Calculated properties

Task: estimate the r2SCAN with half a core hole result for an O atom (neighbours Ga at 1.80 Å (which has 4 O), Zn at 1.90 Å (4 O), Zn at 2.01 Å (4 O); 1.72 Å from the defect) at an O vacancy (charge +2; the missing O was bonded to 1 In, 1 Ga and 1 Zn; nearest metals Zn at 1.7 Å, In at 2.3 Å, Ga at 2.3 Å, Ga at 3.3 Å and Zn at 3.5 Å) in amorphous InGaZnO4 of low density (4.75 g/cm³) (remark: such values missed their lab check; a learned potential made the glass).
Answer: O K-edge absorption onset shift relative to the same atom without the defect -0.33 eV and O K-edge absorption centroid shift relative to the same atom without the defect -0.41 eV